Within revTPSS, monoclinic ordered LiAlSe₁.₅S₀.₅ (C2) (remark: doubtful) is found to have a directional harmonic mean hole mass ⟨1/m_h*⟩⁻¹ of 0.639 mₑ.

The (001) surface of Co2Pt (I41/amd) (16.4 Å film) was studied in N12 (remark: doubtful: it includes the strain energy of another functional's geometry), where its γ_surf equals 2.17 J/m2.